Simulation summary

Task: estimate the HSE result for a (010) slab of monoclinic RbNa4I5 (space group C2/m) (6.9 Å film).
Answer: electron affinity χ 2.04 eV

Q: What does TM give for a (100) slab of tetragonal K2PtH4 (space group P4_2/mnm) (5.6 Å film)?
A: The electron affinity χ is 1.51 eV.

Q: What does GGA-PBEsol give for a (010) slab of monoclinic InGaAl3Sb5 (space group Cm) (8.8 Å film)?
A: The electron affinity χ is 4.10 eV.

Task: estimate the vdW-DF-cx result for a free-standing 2D crystal of monoclinic W2Mo3S10 (space group Cm) (1 layer).
Answer: electron affinity χ 4.31 eV

Q: What does HISS give for a (11-20) slab of rhombohedral Sc2PAs (space group R-3m) (7.5 Å film) (remark: doubtful)?
A: The electron affinity χ is 4.11 eV.

Task: estimate the HSE result for a (100) slab of monoclinic K2SnBr4 (space group C2/m) (18.6 Å film).
Answer: electron affinity χ 2.36 eV

Task: estimate the HSE result for a (010) slab of monoclinic YMoN3 (space group P2_1/m) (3.6 Å film).
Answer: electron affinity χ 2.37 eV

Q: What does r2SCAN+rVV10 give for a free-standing 2D crystal of rhombohedral AgP2BiSe6 (space group R-3) (2 layers)?
A: The electron affinity χ is 3.96 eV.

Q: What does PBEsol+U give for a (110) slab of tetragonal Ca4FeO5 (space group I4/m) (10.4 Å film)?
A: The electron affinity χ is 1.11 eV.

Task: estimate the SOGGA result for a (11-20) slab of trigonal CaSn2Te3 (space group P-3m1) (11.1 Å film).
Answer: electron affinity χ 3.78 eV

Q: What does GGA-PBEsol give for a (100) thin film of CaAl2Te4 (about 12 Å thick (on the ordered crystal's own axes), with S for the outermost Te)?
A: The electron affinity χ is 3.78 eV.

Q: What does HISS give for a (010) slab of orthorhombic In3GaP3Sb (space group Amm2) (12.5 Å film)?
A: The electron affinity χ is 4.01 eV.